[HSE06+D3] monoclinic Hf₅Se₂S₁₃ [P2₁/m]: computed least direct gap = 1.73 eV, density = 6.12 g/cm³, energy above competing phases = 2 meV/atom
[symmetry alone (an inversion centre)] Mo2SbS2 [P21/m]: mean spin splitting at the Fermi level in r2SCAN = 0.000 meV